{"formula": "a-HfO₂-La₂O₃-TiO₂ (molar ratio 81.6:11.7:6.7)", "xc": "r2SCAN with HSE06's shift", "remark": "a learned potential made the glass", "calculated Tauc gap [eV]": 4.84, "refractive index at 633 nm": 2.081}
{"formula": "a-SiO₁.₅₃N₀.₃₁", "xc": "DFT (r2SCAN)", "remark": "a learned potential made the glass", "formation energy [eV/atom]": -2.523}
{"formula": "a-HfO₂-SiO₂ (31 mol% SiO₂, balance HfO₂)", "xc": "r2SCAN with HSE06's shift", "remark": "a learned potential made the glass", "calculated Tauc gap [eV]": 5.76, "refractive index at 633 nm": 1.913}
{"formula": "a-GeO₂-Ta₂O₅ (molar ratio 67.5:32.5)", "xc": "DFT (r2SCAN)", "remark": "a learned potential made the glass", "static dielectric constant": 11.1}
{"formula": "amorphous Si67P17Li16 oxide", "xc": "r2SCAN with HSE06's shift", "remark": "a learned potential made the glass", "calculated Tauc gap [eV]": 7.47, "refractive index at 633 nm": 1.468}
{"formula": "a-Se₅₂Si₄₀S₈", "xc": "r2SCAN with HSE06's shift", "remark": "a learned potential made the glass; this method failed a lab check: Tauc gap, between like materials", "calculated Tauc gap [eV]": 2.38}
{"formula": "amorphous As16Se84", "xc": "r2SCAN+D3", "remark": "a learned potential made the glass", "formation energy [eV/atom]": 0.0501}
{"formula": "amorphous Al80La20 oxynitride with 32% N", "xc": "r2SCAN+rVV10", "remark": "a learned potential made the glass", "density [g/cm³]": 3.962, "Young's modulus [GPa]": 138, "mean coordination of the cations": 4.64, "mean bond length [Å]": 2.036, "formation energy [eV/atom]": -2.67}
{"formula": "a-B₂O₃-SiO₂-Al₂O₃ (molar ratio 48.9:47.3:3.8)", "xc": "r2SCAN with HSE06's shift", "remark": "a learned potential made the glass", "calculated Tauc gap [eV]": 7.93, "refractive index at 633 nm": 1.466}
{"formula": "amorphous In38Sn36Al18Hf8 oxide", "xc": "r2SCAN+rVV10", "remark": "a learned potential made the glass", "density [g/cm³]": 6.610, "Young's modulus [GPa]": 144, "mean coordination of the cations": 5.72, "mean bond length [Å]": 2.077, "formation energy [eV/atom]": -2.20}
{"formula": "amorphous Al51Si49 oxide", "xc": "r2SCAN with HSE06's shift", "remark": "a learned potential made the glass", "calculated Tauc gap [eV]": 6.33, "refractive index at 633 nm": 1.570}
{"formula": "amorphous Zn65Hf30In5 oxide", "xc": "r2SCAN with HSE06's shift", "remark": "a learned potential made the glass", "refractive index at 633 nm": 2.007}